Simulation summary

formula; space group; case; theory; remark; result
Nb2MoZn; P4/mmm; -; r²SCAN+rVV10; -; density of states within about 0.2 eV of the Fermi energy 0.458 states/eV per atom
Rb2MgSiO4; I-42m; -; DFT-r2SCAN; -; lowest zone-center optical phonon frequency (negative if imaginary) -53.31 cm-1
ordered Sn0.25Si0.25Ge0.5; C2/m; -; DFT-r2SCAN; without LO-TO splitting; highest-frequency Γ mode without LO–TO splitting 386 cm-1
CsRbGeCl4; I4mm; -; DFT-HSE06; -; frequency of the highest optical mode at Γ in the computed cell 209.3 cm-1
B2PSb; R3m; +3% (11-20) biaxial strain; r²SCAN50; -; calculated min. direct gap 3.915 eV
BaSr2Bi2; P-3m1; -; PBEsol+D3; "doubtful: it relaxed to a cell whose proportions differ from the given one's by over 8%; without LO-TO splitting"; highest-frequency Γ mode without LO–TO splitting 125 cm-1
ordered Mg0.5Cd0.5Se; I-42d; -; DFT-r2SCAN; -; "lowest zone-center optical phonon frequency (negative if imaginary) 53.58 cm-1; mean κ_lat (T = 300 K) 6.067 W m-1 K-1; in-plane (⊥ c) lattice thermal conductivity at 300 K 5.958 W m-1 K-1; c-axis lattice thermal conductivity at 300 K 6.285 W m-1 K-1; isotropic average of the lattice thermal conductivity tensor at 300 K in the absence of isotopic disorder 6.236 W m-1 K-1"
TlCu2InCl6; R-3; under 4 GPa pressure; GW (G0W0@HSE06); -; calculated E_gap 3.88 eV